{"compound": "clean Mo(110)", "system": "reaction Ru(EtCp)2 → C14H17Ru* + H* (by C-H scission; Ru(EtCp)2 = bis(ethylcyclopentadienyl)ruthenium) at a full inhibitor layer of 3-hexyne (bound by hexyne → C6H9* + ½ H2; 3.3 per nm²), slab cell with a surface area of 1.54 nm²", "method": "optB88-vdW//r2SCAN+rVV10", "remark": "not checked against measurements; the inhibitors move aside, over an unknown barrier", "ΔE, separated reactants → adsorbed products [eV]": 0.23}
{"compound": "Si0.5Ge0.5(100)(2×1) with one Cl per dimer atom", "system": "etch step (*Si)SiCl3 + Cl2(g) → *SiCl + SiCl4(g) (Cl2 breaking the last Si-Si back bond; once the site has reacted with 2 Cl2), A = 1.22 nm² per surface cell", "method": "RPBE//r2SCAN+rVV10", "remark": "not checked against measurements; includes the strain of a crowded layer; one random arrangement of the alloy", "reaction energy ΔE = E(separated products) − E(separated reactants) [eV]": -5.31}
{"compound": "clean W(110)", "system": "reaction Ru(tmm)(CO)3 → Ru(tmm)(CO)3* (between the inhibitors; Ru(tmm)(CO)3 = tricarbonyl(trimethylenemethane)ruthenium) at a full inhibitor layer of ethanol (bound by EtOH → C2H5O* + ½ H2; 6.7 per nm²), less one molecule per cell,, slab cell with a surface area of 1.48 nm²", "method": "r2SCAN+rVV10", "remark": "not checked against measurements; the inhibitors move aside, over an unknown barrier; the reference layer relaxed to a lower form", "ΔE, separated reactants → adsorbed products [eV]": -2.22}
{"compound": "splitting of surface-bound NiCl into adsorbed nickel and chlorine atoms on Si-terminated NiSi2(111)", "method": "RPBE//rev-vdW-DF2", "remark": "this method puts whole depositions too far uphill", "ΔE of reaction with adsorbates at infinite separation [eV]": -0.26}
{"compound": "low-density a-SiO2", "system": "reaction Si-O + H2O → Si-OH + H-O of one molecule with one Si-O bond, a single typical 1.63 Å bond between the attacked Si (bound to 4 O) and the leaving O (bound to 2 Si, bond angle 136°)", "method": "r2SCAN on r2SCAN+rVV10 geometries", "remark": "the same calculation in r2SCAN+rVV10 missed its lab check on reaction energies; the glass is a bond-switching model", "product-state energy with the free molecule plus empty glass as the zero of energy (negative = more stable) [eV]": 0.47}
{"compound": "reaction step CoCl2* + Al(CH3CH(CH2)CH3)2* → CoCl* + Al(CH3CH(CH2)CH3)2Cl* on CoAl(110) with both Al and Co in the terminating layer", "method": "RPBE//rev-vdW-DF2", "remark": "this method puts whole depositions too far uphill; the program warned about an electronic state", "ΔE of reaction with adsorbates at infinite separation [eV]": -0.66}
{"compound": "bond scission of adsorbed RuO(OH) that gives RuO2* and H* on ruthenium (0001)", "method": "rev-vdW-DF2", "remark": "this method puts whole depositions too far uphill", "ΔE of reaction with adsorbates at infinite separation [eV]": -0.04}
{"compound": "ring C–H scission of adsorbed ethylcyclopentadiene to adsorbed EtCp and H on the (111) face of Ni", "system": "EtCpH: 1-ethylcyclopentadiene", "method": "optB88-vdW//rev-vdW-DF2", "remark": "not checked against measurements", "ΔE of reaction with adsorbates at infinite separation [eV]": -0.57}
{"compound": "Si(100)-(2×1) surface with every surface dimer terminated by one Cl per atom", "system": "etch step (*Ge)2SiCl2 + Cl(g) → (*Ge)SiCl3 + *Ge• (Cl• breaking the Si-Ge back bond, from the Si side; once the site has reacted with 1 Cl2; Ge in place of two of the site's Si neighbours), A = 1.18 nm² per surface cell", "method": "r2SCAN+rVV10", "remark": "not checked against measurements; includes the strain of a crowded layer; the path was followed in a higher electronic state; without the halogen atom's spin-orbit coupling", "ΔE_rxn (separated reactants → product) [eV]": -2.74}
{"compound": "CH2OH(ads) → CH2(ads) + OH(ads) on RhSi(011) with Si termination, MnP structure type, axes b < a < c", "method": "r2SCAN+rVV10//rev-vdW-DF2", "remark": "not checked against measurements", "ΔE of reaction with adsorbates at infinite separation [eV]": -1.32}
{"compound": "decomposition of surface-bound CHCHCHC to surface-bound CHCHC and CH on aluminum-terminated RuAl(100)", "method": "RPBE//rev-vdW-DF2", "remark": "not checked against measurements", "ΔE of reaction with adsorbates at infinite separation [eV]": 0.64}
{"compound": "elementary step Al(CH2CHCH2)(C2H5)* → Al(CH2CHCH2)* + C2H5* on RhAl(110) with mixed Al/Rh termination", "method": "RPBE//rev-vdW-DF2", "remark": "this method puts whole depositions too far uphill; a bond is so stretched that an adsorbate may be little more than its pieces", "ΔE of reaction with adsorbates at infinite separation [eV]": 0.38}